Simulation summary

When Th2MnN3(110) [Immm, no. 71] is calculated with r2SCAN, the surface formation energy is 1.38 J m-2.

When the (100) surface of LaTaN2S [P4mm] is calculated with r2SCAN+D4, the surface formation energy is 1.15 J m-2.

When Pd4NiSr(30-31) [P-6m2, no. 187] is calculated with r2SCAN, the surface formation energy is 1.35 J m-2.

When the (001) surface of LaCo [I41/amd] is calculated with r2SCAN, the surface formation energy is 0.48 J m-2.